{"compound": "CaPdAl6", "space_group": "#123", "method": "WC", "enthalpy of formation [eV/atom]": -0.39}
{"compound": "NiPtSi2", "space_group": "Pmc21", "system": "on the lattice of IrPtSi2", "method": "r2SCAN", "bulk modulus [GPa]": 117}